Formula  Space group  System  Functional  Directional harmonic mean hole mass ⟨1/m_h*⟩⁻¹ [m0]
La2LuAl3O9  Cmmm  at 6 gigapascals  LAK  0.889
Sc2InN3  P-3m1  -  LDA  0.399